With HSE06, we obtain for substitutional La on the Co site at the CoSi2(001)/Si(001) interface (7-fold model) (1.69×10¹⁴ per cm²) (remark: another sort of site lies lower; an idealized interface; the same calculation in r2SCAN failed its lab check) a dopant-induced shift of the electron Schottky barrier of -0.49 eV.
Calculations on amorphous SiO2/largely crystalline HfO2 with an oxide layer of 50% Ge and 50% Tl with r2SCAN with HSE06's opening (remark: a learned potential made the glass) yield a calculated slab band gap of 4.162 eV.
Calculations on the Si/Si0.5Ge0.5 heterojunction on Si0.75Ge0.25(001) with HSE06 + spin-orbit coupling yield a conduction-band offset (Si0.5Ge0.5 minus Si) of 0.338 eV, a valence-band offset (Si minus Si0.5Ge0.5) of -0.397 eV, a calculated band gap of Si of 0.961 eV and a calculated band gap of Si0.5Ge0.5 of 0.902 eV. As measured, the interface of Si with Si0.5Ge0.5 has a conduction band offset of 165 meV (Si0.5Ge0.5's edge is the higher, film, strain-symmetrized pseudomorphic superlattice, approximate, temperature-dependent I-V transport) and a valence band offset of 240 meV (Si0.5Ge0.5's edge is the higher, film, strained, on Si0.75Ge0.25 buffer, error 60 meV, in situ x-ray photoemission).
With r2SCAN+rVV10, we obtain for Pm-3m LaB6(111) on P-3m1 ZrS2(0001) a closest atomic contact across the interface of 2.74 Å and an interface dipole (ID) of -1.40 eV.
With r2SCAN+rVV10, we obtain for CoSn (20-21) on top of MgTe2 (100) (remark: this method failed a lab check: work of separation) a work of separation per unit area of 1.03 J/m^2.
With HSE06 + spin-orbit coupling, we obtain for the AlAs0.9375Sb0.0625/ZnS0.625Te0.375 heterojunction on GaAs(110) a valence-band offset (AlAs0.9375Sb0.0625 minus ZnS0.625Te0.375) of 0.299 eV, a calculated band gap of AlAs0.9375Sb0.0625 of 1.765 eV and a calculated band gap of ZnS0.625Te0.375 of 1.987 eV.
Calculations on I4/mcm Ta2Ni(211) on Fm-3m LiH(100) with r2SCAN+rVV10 (remark: this method failed a lab check: work of separation) yield a work of separation per unit area of 1.73 J/m^2.
Calculations on N_Si at the Ti5Si3(0001)/Si(111) interface (1.95×10¹⁴ per cm²) with r2SCAN (remark: another sort of site lies lower; a lone dopant may differ; an idealized interface; this method failed its lab check) yield an electron Schottky barrier height of 0.42 eV and a p-type Schottky barrier height of 0.36 eV.
With r2SCAN+rVV10 with HSE06 band edges, we obtain for Cu3VS4 (110) covered by NdTe (100) (remark: this method failed a lab check: a barrier's change between two metals on one substrate; 4f levels left out) a Schottky barrier height for electrons of 0.53 eV and a Schottky barrier height for holes of 1.47 eV.
With r2SCAN+rVV10, we obtain for the ZnGeAs2 (110)/Ge (110) interface (remark: not checked against measurements) a valence-band offset (ZnGeAs2 minus Ge) of -0.42 eV and a conduction-band offset (ZnGeAs2 minus Ge) of -0.19 eV.
Calculations on WSeTe on PtSTe with r2SCAN+rVV10 with HSE06 band edges yield a conduction-band offset (WSeTe minus PtSTe) of 0.498 eV.
Calculations on the InN (11-20)/CaSc2O4 (100) interface with r2SCAN+rVV10 with HSE06 band edges yield a valence-band offset (InN minus CaSc2O4) of 1.09 eV and a conduction-band offset (InN minus CaSc2O4) of -3.42 eV.